Formula	Space group	Case	Method	Remark	Result
Sr3Cu4As4	P-3m1, No. 164	neutral vacant copper site (Va(Cu)) (3-fold site), 33 atoms/cell	r2SCAN	-	N(E) within ~0.4 eV of E_F 0.417 states/eV per atom
Ni2AlO4	I41/amd	neutral Ni vacancy, 28-atom cell	WC	-	N(E) within ~0.4 eV of E_F 0.401 states/eV per atom; spin polarization ratio near the Fermi energy 50.07 %; total spin moment per cell 8.171 Bohr magnetons; largest local spin magnetic moment μ_spin 1.368 Bohr magnetons
V5W11	P4/mmm, No. 123	-	PBEsol	-	N(E) within ~0.4 eV of E_F 0.503 states/eV per atom
Ti6Rh7Al16	Fm-3m	Mn substituting for Ti, 1 in 6	optB88-vdW	-	N(E) within ~0.4 eV of E_F 0.449 states/eV per atom
Ti10Ge3Si3	P-62m	neutral Ti vacancy (5-fold site), 32-atom cell	r2SCAN	-	N(E) within ~0.4 eV of E_F 0.662 states/eV per atom
WCu4	Pm	neutral Cu-on-W antisite (14-fold site), 30-atom cell	vdW-DF-cx	-	N(E) within ~0.4 eV of E_F 0.538 states/eV per atom
PdAuNiSn2	P3m1, No. 156	-	HSEsol	-	N(E) within ~0.4 eV of E_F 0.257 states/eV per atom
HfZr4Co5	P4/mmm, No. 123	zirconium-site titanium (Ti(Zr)) (site 1 of 2), sublattice concentration 1/16	r2SCAN	-	N(E) within ~0.4 eV of E_F 0.570 states/eV per atom; spin polarization ratio near the Fermi energy 59.12 %
Nb2CuC	P6_3/mmc, No. 194	-	HSE06	-	N(E) within ~0.4 eV of E_F 0.513 states/eV per atom
HfRhNi2	P4/mmm, No. 123	rhodium-site palladium (Pd(Rh)), sublattice concentration 1/8	N12	-	N(E) within ~0.4 eV of E_F 0.876 states/eV per atom; total spin moment per cell 0.013 Bohr magnetons; largest local spin magnetic moment μ_spin 0.001 Bohr magnetons
Ti5GaSb2	I4/mcm	neutral Sb vacancy, 32-atom cell	PBEsol	-	N(E) within ~0.4 eV of E_F 0.987 states/eV per atom
Ni2GaS3	Cc, No. 9	neutral gallium-on-nickel antisite (Ga(Ni)) (site 2 of 2), 36 atoms/cell	PBEsol	-	N(E) within ~0.4 eV of E_F 0.684 states/eV per atom
TiPtSTe3	P3m1, No. 156	neutral platinum-on-titanium antisite (Pt(Ti)), 24 atoms/cell	HSE06+D3(BJ)	-	N(E) within ~0.4 eV of E_F 0.258 states/eV per atom; spin polarization ratio near the Fermi energy 18.04 %; largest local spin magnetic moment μ_spin 0.102 Bohr magnetons
UNi4In	F-43m, No. 216	-	r2SCAN	-	N(E) within ~0.4 eV of E_F 1.038 states/eV per atom
Ba2Rh3PdSb4	P-4m2, No. 115	-	r2SCAN	-	N(E) within ~0.4 eV of E_F 0.603 states/eV per atom
VZn7	Fm-3m, No. 225	vanadium-site molybdenum (Mo(V)), sublattice concentration 1/4	LDA	doubtful	N(E) within ~0.4 eV of E_F 0.395 states/eV per atom